Computed values

NiSi (space group Pnma), self-supporting film (orientation (100), thickness 0.77 nm), 12 atomic layers, both faces Si-terminated and cut 0.87 Å above the next Ni layer, with 5.4 O atoms/nm² adsorbed in an ordered layer on the top face, 300 K, current along [001]
functional: RPBE on rescaled r2SCAN geometries
remark: not checked against measurements
ballistic conductance normalised to width: 3.26 G₀/nm
ballistic conductance per unit area: 0.324 ×10¹⁵ S/m²
(G_bal/A)/(G_bal/A)_bulk: 0.661
ratio of electrical conductivity to that of the bulk for a common constant relaxation time: 0.312
ballistic conductance normalised by that of the bare film for the same transport direction: 0.843

gas-phase reaction GaMe2(NEtMe) → GaMe(NEtMe) + Me
functional: a collision-limit estimate on ωB97M-V//PBE0-D3(BJ)
remark: not checked against measurements
upper-bound log10 k(p→∞) at 200 °C, with k in s⁻¹: -17.8
upper-bound log10 k(p→∞) at 300 °C, with k in s⁻¹: -11.5
upper-bound log10 k(p→∞) at 400 °C, with k in s⁻¹: -7.1

gas-phase reaction RhBr → Rh + Br
functional: a collision-limit estimate on PBE0-D3(BJ)
remark: not checked against measurements; spin-orbit coupling is treated only roughly; a ground state's spin is unsure
upper-bound log10 k(p→∞) at 200 °C, with k in s⁻¹: -21.9
upper-bound log10 k(p→∞) at 300 °C, with k in s⁻¹: -15.5
upper-bound log10 k(p→∞) at 400 °C, with k in s⁻¹: -11.1

amorphous InGaZnO_x (In/Ga/Zn molar ratio 3/1/2), O atom (bonded to 1 In and 3 Zn at 1.87 to 2.25 Å), defect-free, quenched sample 5
functional: r2SCAN meta-GGA
remark: such values missed their lab check; a learned potential made the glass
C_Q(¹⁷O): 1.75 MHz
quadrupolar asymmetry: 0.34

Os (space group P63/mmc), slip by 1/3[-12-10] on (10-10)
functional: r2SCAN meta-GGA
modulus of the Burgers vector for this slip: 2.738 angstrom

gaseous NbF2Cl3⁺, doublet, cation of: trichlorodifluoroniobium
functional: ωB97X-D3(BJ)
zero-point vibrational energy: 0.243 eV
min. harmonic vib. freq.: 26 cm-1
largest harmonic wavenumber: 786 cm-1

monoclinic β-Ga2O3 (C2/m) with 2.78% of the O atoms replaced by S (1.6×10²¹ cm⁻³), periodic array of neutral dopants, site beside 3 Ga (1 of them tetrahedral), at the undoped r2SCAN lattice, no spin-orbit coupling
functional: LAK on r2SCAN geometries
remark: not checked against measurements
number of itinerant carriers in the host bands per dopant: 0.00

Si(111) with a monolayer of H (one on each outermost Si atom), etch step (*Si)3SiH + I(g) → (*Si)3Si• + HI(g) (I• taking H), 1.15 nm² cell
functional: RPBE//r2SCAN+rVV10
remark: r2SCAN+rVV10 missed its lab check on barriers; semilocal DFT tends to lower or remove radicals' barriers; the saddle may be that of another motion; without the halogen atom's spin-orbit coupling
transition-state energy minus the sum of the isolated reactant energies: 0.10 eV

bare Ru(0001), reaction BuPO3H2 → C4H10O3P* + H* (by C-H scission; BuPO3H2 = butylphosphonic acid), 1.01 nm² cell
functional: r2SCAN+rVV10
remark: not checked against measurements
ΔE, separated reactants → adsorbed products, annealed surface: -2.25 eV

a Ga dangling bond (backed by three N) near the interface of SiO2 on the polar faces of GaN, 0.7 Å into the GaN from interface 1, the Ga face, (0001), of GaN against SiO2
functional: r2SCAN meta-GGA
remark: one site in one model; the same calculation in HSE06 failed its lab check on Si and SiC
Fermi level position above the GaN VBM where the stable charge state changes between +1 and 0: 2.31 eV

reaction of H3O⁺(aq) with the SiO2 model cluster Si(OH)2F-OSiH3 that hydrolyzes the Si–O bond, 6 further explicit waters, etchant at 1 mol/L, associative path
functional: ωB97M-V/C-PCM//B3LYP-D4
remark: this method missed its lab check; probably too high, as the hydronium must stay beside the bond
ΔGRC relative to isolated reactants (T = 25 °C): 23.3 kJ mol⁻¹
ΔG‡(TS1) vs. separated reactants (Si–O formation, 25 °C): 55.9 kJ mol⁻¹
Gibbs free energy at 25 °C of adduct intermediate Int1 referenced to the infinitely separated reactants: 45.7 kJ mol⁻¹
ΔG(separated reactants → adduct Int2) at 25 °C: 79.6 kJ mol⁻¹
Gibbs energy of the third reaction intermediate (adduct) minus the summed Gibbs energies of the individual reactants at 25 °C: 70.2 kJ mol⁻¹
free energy of the Si–O bond-breaking transition state TS4 relative to the isolated reactants at 25 °C: 69.3 kJ mol⁻¹

gas-phase dissociative ionization e⁻ + SiH(NMe2)3 → SiH(NMe2)2 + NMe2⁺ + 2 e⁻
functional: B2GP-PLYP-D3(BJ)//ωB97X-D3(BJ)
remark: not checked against measurements; a ground state's spin is unsure; the ion is taken intact, though it has a lower isomer
thermochemical reaction threshold ΔE(0 K): 12.92 eV

near-interface Al dangling bond with three N back bonds for Si3N4 on polar-oriented Al0.25Ga0.75N, 0.7 Å into the Al0.25Ga0.75N from interface 1, the metal face, (0001), of Al0.25Ga0.75N against Si3N4, total charge 0, reaction: Al-H + H′2 → Al-H′ + HH′
functional: r2SCAN meta-GGA
remark: one path at one site in one model; more than one step, with one saddle converged; only H's modes are counted; not checked against measurements
zero-point energy contribution to the forward reaction barrier for hydrogen (¹H): -0.049 eV
zero-point energy contribution to the forward reaction barrier for deuterium: -0.034 eV
zero-point vibrational energy correction to the reverse activation barrier, ordinary hydrogen (¹H): -0.048 eV
ZPE correction to the reverse activation energy (D): -0.034 eV
zero-point vibrational energy (ZPVE) correction to the energy of reaction, with H: 0.000 eV
change in reaction energy due to zero-point energy, deuterated: 0.000 eV

Σ77 (645)[11-2] symmetric tilt grain boundary in bcc W
functional: PBEsol + Landauer transport
remark: the same calculation in r2SCAN missed its lab check
Sharvin-corrected specific resistance: 1.23 fΩ m²
mean reflection coefficient for electrons: 53.2 %
G/A (Landauer): 0.4332 ×10¹⁵ S/m²

isolated neutral Sc–Au diatomic system, lowest electronic state found, relative to the separate atoms
functional: scalar-relativistic r2SCAN
remark: not checked against measurements
interatomic potential energy U(r) at r = 2.2 Å: -2.709 eV

isolated neutral He–Re diatomic system, lowest electronic state found, head-on collision, by centre-of-mass energy
functional: scalar-relativistic CCSD(T)
remark: not checked against measurements; lacks spin-orbit coupling, which matters here
minimum internuclear distance at a collision energy of 1 eV: 1.992 angstrom
minimum internuclear distance at a collision energy of 3 eV: 1.547 angstrom
minimum internuclear distance at a collision energy of 10 eV: 1.167 angstrom
minimum internuclear distance at a collision energy of 30 eV: 0.917 angstrom
minimum internuclear distance at a collision energy of 100 eV: 0.666 angstrom

CH3C(C)CH2/Mo5Si3(110) (Si-terminated)
functional: RPBE//rev-vdW-DF2
remark: the same calculation in rev-vdW-DF2 missed its lab check
formation energy relative to CH4(g) and H2(g): 4.75 eV

C2/m β-Ga2O3 with 2.5% Ta substitution on the Ga sublattice (9.5×10²⁰ dopants/cm³), periodic array of neutral dopants, site beside 6 O, at the undoped r2SCAN lattice, no spin-orbit coupling
functional: r2SCAN meta-GGA
remark: not checked against measurements
Fermi energy measured from the bottom of the conduction band in the dopant-free host with as many added electrons and a uniform neutralizing background: 1.046 eV

NH3* + O* -> NH2* + OH* step on the Al-terminated θ-CuAl2(001) slab
functional: r2SCAN+rVV10//rev-vdW-DF2
remark: not checked against measurements
energy of reaction with all species adsorbed separately: -0.01 eV

amorphous SiO2 with an amorphous Al2O3 overlayer, Al atom (bonded to 4 O at 1.76 to 1.91 Å and 1 F at 2.02 Å; bonded to the added F; 2.0 Å into the amorphous Al2O3 from the interface) at an O vacancy with added F (charge +1; 0.3 Å into the amorphous Al2O3 from the interface) in a stack
functional: r2SCAN ΔSCF on HSE06 geometries
remark: atoms' shifts narrowly missed their lab check; one small model of the interface; includes a wider rearrangement of the stack; the frozen core made Al's shifts 12% off in test molecules
core-level shift (CLS) of Al 2p from its mean binding energy inside the pristine (defect-free) amorphous Al2O3: 0.99 eV

elementary step CH3CH2CH* + * → CH3CH2C* + H* on Rh(111)
functional: optB88-vdW//rev-vdW-DF2
remark: the same calculation in rev-vdW-DF2 missed its lab check
activation energy from the adsorbed reactant: 0.04 eV

glassy InGaZnO4, O atom (bonded to 2 In and 1 Zn; 3.65 Å from the defect) at an O vacancy (charge +2; the missing O was bonded to 2 In and 1 Zn; nearest metals Zn at 2.1 Å, In at 2.2 Å, In at 2.4 Å, Ga at 3.1 Å and Ga at 3.4 Å)
functional: r2SCAN meta-GGA
remark: such values missed their lab check; a learned potential made the glass
C_Q(¹⁷O): 4.05 MHz
quadrupolar asymmetry: 0.62

2D MoS2 (one monolayer thick) after uptake of 0.7 O atoms per nm², removal of one surface atom as SO(g), 1.40 nm² cell
functional: RPBE//r2SCAN+rVV10
remark: not checked against measurements; an upper bound
E_removal (easiest site found, any ligands from the surface): 2.60 eV

polar dissociation of an isolated W(CO)5(NH3) molecule to W(CO)5⁻ and NH3⁺ by electron impact
functional: ωB97M-V//ωB97X-D3(BJ)
remark: not checked against measurements
thermochemical reaction threshold ΔE(0 K): 9.43 eV